the reaction SiCl2* → SiCl* + Cl* on Ir(111) / harmonic transition-state theory on optB88-vdW//rev-vdW-DF2 (remark: the same calculation in rev-vdW-DF2 missed its lab check on barriers) / log10 of the rate constant of the forward reaction in s⁻¹ at 200 °C 10.8 / log10 of the rate constant of the forward reaction in s⁻¹ at 300 °C 11.1 / log10 of the rate constant of the forward reaction in s⁻¹ at 400 °C 11.4 / log10 of the reverse rate constant in s⁻¹ at 300 °C, per site at unit coverages 9.5 / log10 of the reaction probability per gas-surface collision at 300 °C 0.0
the reaction RuCl4* + B* → RuCl3* + BCl* on Ru(0001) / harmonic transition-state theory on optB88-vdW//rev-vdW-DF2 (remark: the same calculation in rev-vdW-DF2 missed its lab check on barriers; the saddle is only one stage's, and another may be higher; DFT didn't follow the whole path) / lg(kf/s⁻¹) at 200 °C, site-normalised, unit coverages 6.0 / lg(kf/s⁻¹) at 300 °C, site-normalised, unit coverages 7.2 / lg(kf/s⁻¹) at 400 °C, site-normalised, unit coverages 8.0 / log10 of the reverse rate constant in s⁻¹ at 300 °C, per site at unit coverages 7.3